Crystal  Symmetry  Case  Functional  Remark  Result
C4H12CuN2O4  #14  -  r2SCAN+D3(BJ)  doubtful: two programs disagree under rVV10  conduction-band effective mass 4.80 m0
Sr3Sc2TiO9  P-3m1  -  MACE-MPA-0 (machine-learned potential)  -  ΔHf -3.06 eV atom⁻¹
Ti3MnPd4 intermetallic  #123  -0.8% equibiaxial strain in (001)  PET-OMat-S (machine-learned potential)  -  volume 15.0 Å3/atom
TiCo3 intermetallic  #221  with the lattice vectors of ZrCo3  SevenNet-l3i5 (machine-learned potential)  -  longitudinal sound speed in the polycrystalline material 5.064 km/s; shear sound speed (polycrystalline) 2.136 km/s; Debye temperature derived from elastic moduli 304.1 K
SrTiN2O8  #15  -2.4% equibiaxial strain in (100)  PBEsol  -  computed Eg (direct) 2.262 eV
NbPd3Au5 intermetallic  #44  -  MS0  doubtful: the average over energy may be far from the value at the Fermi level itself, and can even change the other way  density of electronic states g(E) within roughly 0.2 eV on either side of the Fermi level 0.732 states/eV per atom
bismuth hafnium oxide (Bi12HfO20)  #197  -  GW (G0W0 from PBEsol)  -  computed band gap Eg 3.13 eV
yttrium ruthenium aluminum boride (Y2Ru6Al3B)  #187  -  PBEsol  -  ΔHf -0.28 eV atom⁻¹
Ta6Al7 intermetallic  #166  -  EAM (force field)  -  lowest q = 0 optical phonon frequency ν_opt (minus sign if imaginary) 52.60 cm⁻¹
magnesium zirconium carbide (MgZr3C)  #221  -  SCAN  -  volume 19.3 Å3/atom
copper nickel oxide (Cu2NiO2)  #15  ↑↑↓↓ spin order  LDA  -  net magnetization 0.00 μB/atom
Pt5PbP  P4/mmm  +2.4% biaxial strain in the (110) plane, other dimensions held  SG4  -  density of electronic states g(E) within roughly 0.2 eV on either side of the Fermi level 0.372 states/eV per atom; total energy per atom referenced to zero strain 25.58 meV/atom; average in-plane stress (tensile positive) 9.931 GPa
HfPo  #216  -  PBEsol+SOC  doubtful  average band velocity magnitude at EF 2.265 10⁵ m/s
Ni2Ag2In5Bi intermetallic  #156  -3% equibiaxial strain in (0001)  r²SCAN  -  average in-plane stress (tensile positive) -2.846 GPa
BeMg3S2Se2  #160  -2.25% equibiaxial strain in (10-10)  TASK  -  conduction-band effective mass 0.45 m0
strontium copper oxide (Sr2Cu3O5)  #65  +1.6% uniaxial deformation along [100]  HSE06  -  volume 13.3 Å3/atom
AgNi2AsO6  #146  opposite spins on successive (10-11) layers  MS-B86bl  doubtful: the result may owe much to the strain of another method's geometry  computed band gap Eg 0.41 eV
copper aluminum telluride (Cu3AlTe4)  #121  +1% uniaxial deformation along [001]  PET-OMAD-S (machine-learned potential)  -  volume 25.8 Å3/atom
InGa2TeSe2  -  nanosheet  PBEsol  -  harmonic mean of the directional hole effective masses 0.223 m0
CaCo2Sn2  I4/mmm  -  HSE06  -  volume 19.6 Å3/atom
Au2HgSiSe4  #31  -  TPSS  -  computed Eg (direct) 0.826 eV
Rh5Pt3 intermetallic  #119  -  MACE-MPA-0 (machine-learned potential)  -  compression modulus 264 GPa
Hf6ZnAl5  Cmmm  -  PET-OMat-S (machine-learned potential)  -  volume 18.7 Å3/atom
Nb2CoIrPt8 intermetallic  #115  -  OFR2  -  net magnetization 0.16 μB/atom